We ran DD-RSH-CAM on Sc on Mo's site in 3R-MoS2 (R3m) (remark: less sure for a partly filled d or f shell; this method missed its lab check) and found that its ε(-1/-2) − Ev is 0.72 eV and its Ec − ε(-1/-2) is 0.61 eV. We ran r2SCAN with HSE06 band edges on Be on the Y site in Al3YN4 (Cm) (an ordered alloy) (remark: a charge may not be stable; the host's gap may be too narrow; this method missed its lab check) and found that its ε(+1/0) − Ev is 1.49 eV, its Ec − ε(+1/0) is 2.22 eV, its ε(0/-1) − Ev is 1.58 eV and its Ec − ε(0/-1) is 2.13 eV. When Pd on Si's site in diamond cubic Si (Fd-3m) is calculated with HSE06 (remark: less sure for a partly filled d or f shell), the ε(+1/0) − Ev is 0.38 eV and the Ec − ε(+1/0) is 0.77 eV. In the lab, Si (Fd-3m) shows a defect level above the valence band of 0.33 eV (for Pd, donor, substitutional). When N-site Ag substitutional in a freestanding hexagonal BN sheet is calculated with HSE06 (remark: the electrons may not be bound; such values missed their lab check), the ε(0/-1) − Ev is 5.19 eV and the vacuum-aligned ε(0/-1) is -1.38 eV. We ran r2SCAN+rVV10 on one K adatom on unsupported pentagonal single-layer PdSe2 (remark: such values missed their lab check) and found that its ε(+1/0) − Ev is 0.98 eV, its Ec − ε(+1/0) is 0.63 eV, its vacuum-aligned ε(+1/0) is -4.63 eV, its ε(0/-1) − Ev is 1.77 eV, its Ec − ε(0/-1) is -0.15 eV and its vacuum-aligned ε(0/-1) is -3.85 eV. We ran r2SCAN+rVV10 on Pb_Ga in free-standing monolayer GaSe (remark: such values missed their lab check) and found that its ε(+1/0) − Ev is 1.18 eV, its Ec − ε(+1/0) is 1.41 eV, its vacuum-aligned ε(+1/0) is -4.90 eV, its ε(0/-1) − Ev is 1.85 eV, its Ec − ε(0/-1) is 0.74 eV and its vacuum-aligned ε(0/-1) is -4.23 eV. We ran DD-r2SCAN on Mg on the In site in bixbyite In2O3 (on the In site with 6 O neighbours at a mean 2.19 Å, net spin 2 μB at charge +1 and 1 μB at charge 0) (remark: the same atoms are lower as another defect; the host itself traps this carrier about as well) and found that its ε(+1/0) − Ev is 0.90 eV and its Ec − ε(+1/0) is 2.62 eV. When a pair made of Nb on the Hf site and La on the Hf site in monoclinic HfO2 (in its lowest form at each charge) is calculated with DD-r2SCAN (remark: not checked against measurements), the ε(+1/0) − Ev is 1.06 eV, the rate of change with pressure of ET − EV for the (+1/0) level is 2 meV/GPa and the pressure coefficient of the (+1/0) transition level relative to the conduction band, as depth below the CBM is 5 meV/GPa. We ran dielectric-dependent range-separated hybrid r2SCAN on substitutional Cl at one Se site next to a vacant Se site in the same Se plane of freestanding single-layer 2H-MoSe2 (remark: such values missed their lab check) and found that its ε(+1/0) − Ev is 0.90 eV, its Ec − ε(+1/0) is 1.54 eV, its vacuum-aligned ε(+1/0) is -5.09 eV, its ε(0/-1) − Ev is 1.90 eV, its Ec − ε(0/-1) is 0.53 eV and its vacuum-aligned ε(0/-1) is -4.08 eV. When an extra Ir atom in porous organosilicate glass (SiCOH) with two methyl groups to three Si (mean over cells' lowest sites) is calculated with HSE06 on r2SCAN geometries (remark: not checked against measurements; the glass is a bond-switching model), the ε(+2/+1) − Ev is 0.13 eV, the ε(+1/0) − Ev is 3.55 eV and the ε(0/-1) − Ev is 4.76 eV. When Na on the Si site in HfSiO4 (I4_1/amd) is calculated with r2SCAN with HSE06 band edges (remark: an unsure finite-size correction; the host's gap may be too narrow; the carriers probably lie mostly on the host's atoms), the ε(-2/-3) − Ev is 2.67 eV and the Ec − ε(-2/-3) is 4.58 eV. We ran HSE06 on Ni on Al's site in InAlP2 (P-4m2) (remark: less sure for a partly filled d or f shell; this method missed its lab check) and found that its ε(0/-1) − Ev is 0.27 eV, its Ec − ε(0/-1) is 1.99 eV, its ε(-1/-2) − Ev is 1.77 eV and its Ec − ε(-1/-2) is 0.49 eV. We ran r²SCAN on Pt on the Zn site in ZnO (net spin 1 μB at charge +1 and 0 μB at charge 0) (remark: the spin is unsure; this method missed its lab check) and found that its ε(+1/0) − Ev is 0.99 eV and its Ec − ε(+1/0) is 0.27 eV. When N on C's site next to interstitial N in 4H-SiC (P63mc) (on the quasi-cubic site of C, net spin 0 μB at charge +2 and 1 μB at charge +1) is calculated with HSE06 (remark: the pair isn't bound at some charges), the ε(+2/+1) − Ev is 0.45 eV and the Ec − ε(+2/+1) is 2.69 eV. We ran HSE06 on Zr on the Ce site in ceria (CeO2) (Fm-3m) (remark: less sure for a partly filled d or f shell; r2SCAN misplaces the host's 4f levels; the host's gap may be too narrow) and found that its ε(+3/+2) − Ev is 0.90 eV, its Ec − ε(+3/+2) is 2.73 eV, its ε(+2/0) − Ev is 1.47 eV and its Ec − ε(+2/0) is 2.16 eV. When Cr on the Zr site in ZrHfO4 (Cmmm) is calculated with HSE06 (remark: less sure for a partly filled d or f shell; a charge may not be stable; the host's gap may be too narrow; this method missed its lab check), the ε(+2/+1) − Ev is 0.16 eV and the Ec − ε(+2/+1) is 5.20 eV. We ran HISS on Ti at an interstitial site in GaAs (net spin 2 μB at charge +2 and 3 μB at charge +1) (remark: this method missed its lab check) and found that its ε(+2/+1) − Ev is 0.81 eV and its Ec − ε(+2/+1) is 0.91 eV. When Li at an interstitial site in Al7BN8 (Cm) (an ordered alloy) is calculated with r2SCAN with HSE06 band edges (remark: a lower state may be missing; the carriers may be the host's own; the host's gap may be too narrow), the ε(+1/0) − Ev is 3.88 eV and the Ec − ε(+1/0) is 1.21 eV. We ran DD-RSH-CAM on Ba on the Al site in AlSb (remark: spin-orbit coupling matters here, and is left out; this method missed its lab check) and found that its ε(0/-1) − Ev is 0.73 eV and its Ec − ε(0/-1) is 1.06 eV. We ran DD-RSH-CAM on Si on the S site in Zn4SeS3 (P-43m) (an ordered alloy) (remark: a charge may not be stable) and found that its ε(+2/+1) − Ev is 1.13 eV, its Ec − ε(+2/+1) is 2.58 eV, its ε(+1/0) − Ev is 1.16 eV and its Ec − ε(+1/0) is 2.55 eV. When Sn on the Al site in rhombohedral perovskite AlLaO3 (in its lowest form at each charge) is calculated with HSE06 (remark: not checked against measurements), the ε(+1/-1) − Ev is 5.31 eV. When a pair made of an O vacancy defect and F on the O site in bromellite (BeO) (in its lowest form at each charge) is calculated with DD-r2SCAN (remark: its two charges lie on unlike sites or axes; not checked against measurements), the ε(0/-1) − Ev is 8.84 eV, the rate of change with pressure of ET − EV for the (0/-1) level is 17 meV/GPa and the pressure coefficient of the (0/-1) transition level relative to the conduction band, as depth below the CBM is 34 meV/GPa. We ran DD-r2SCAN on Al on As's site in zinc-blende AlAs (F-43m) (net spin 2 μB at charge 0 and 1 μB at charge -1) and found that its ε(0/-1) − Ev is 1.28 eV and its Ec − ε(0/-1) is 1.07 eV. We ran HSE06 on Au on the Cd site in wurtzite CdSe (P6_3mc) (remark: spin-orbit coupling matters here, and is left out; less sure for a partly filled d or f shell) and found that its ε(0/-1) − Ev is 0.69 eV and its Ec − ε(0/-1) is 0.89 eV. We ran DD-RSH-CAM on Nb on the Si site in zincblende GeSi (remark: less sure for a partly filled d or f shell; a charge may not be stable) and found that its ε(+1/0) − Ev is 0.18 eV, its Ec − ε(+1/0) is 0.82 eV, its ε(0/-1) − Ev is 0.38 eV and its Ec − ε(0/-1) is 0.63 eV. When Pt at an interstitial site in rhombohedral Bi2Se3 (R-3m) is calculated with G0W0 from r2SCAN + r2SCAN+rVV10 relaxation energies (remark: a lower state may be missing; spin-orbit coupling matters here, and is left out; less sure for a partly filled d or f shell; a charge may not be stable; not converged with the cell's size; not checked against measurements), the ε(+4/+3) − Ev is 0.06 eV and the ε(+3/+2) − Ev is 0.15 eV. We ran HSE06 on Co on the Sn site in cassiterite (SnO2) (in its lowest form at each charge) (remark: not checked against measurements) and found that its ε(0/-1) − Ev is 1.11 eV, its rate of change with pressure of ET − EV for the (0/-1) level is 42 meV/GPa and its pressure coefficient of the (0/-1) transition level relative to the conduction band, as depth below the CBM is 13 meV/GPa. We ran DD-r2SCAN on a pair made of a N vacancy defect and Ca on the Ga site in GaN (in its lowest form at each charge) (remark: not checked against measurements) and found that its ε(+1/0) − Ev is 1.09 eV, its rate of change with pressure of ET − EV for the (+1/0) level is -27 meV/GPa and its pressure coefficient of the (+1/0) transition level relative to the conduction band, as depth below the CBM is 64 meV/GPa. When interstitial B in MgZn7Se8 (F-43m) (an ordered alloy) is calculated with HSE06 (remark: a lower state may be missing; the guest may have taken a host atom's site; the host's gap may be too narrow; this method missed its lab check), the ε(+3/+1) − Ev is 1.08 eV and the Ec − ε(+3/+1) is 1.41 eV. We ran HSE06 on Gd on the Ti site in rhombohedral TiBaO3 (R3m) (remark: the host's gap is unsure; not checked against measurements; 4f levels left out) and found that its ε(+1/-1) − Ev is 0.78 eV and its Ec − ε(+1/-1) is 3.37 eV. When osmium atom replacing platinum in a free-standing 1T-PtS2 monolayer is calculated with r2SCAN+rVV10 (remark: such values missed their lab check), the ε(+1/0) − Ev is 0.29 eV, the Ec − ε(+1/0) is 1.77 eV, the vacuum-aligned ε(+1/0) is -6.39 eV, the ε(0/-1) − Ev is 1.45 eV, the Ec − ε(0/-1) is 0.61 eV and the vacuum-aligned ε(0/-1) is -5.23 eV. When B on Ta's site in Aurivillius-phase SrBi2Ta2O9 (Cmc21) is calculated with HSE06 (remark: the host's gap is unsure), the ε(+4/+3) − Ev is 0.41 eV, the Ec − ε(+4/+3) is 3.34 eV, the ε(+3/+2) − Ev is 0.92 eV, the Ec − ε(+3/+2) is 2.84 eV, the ε(+2/+1) − Ev is 1.25 eV and the Ec − ε(+2/+1) is 2.51 eV.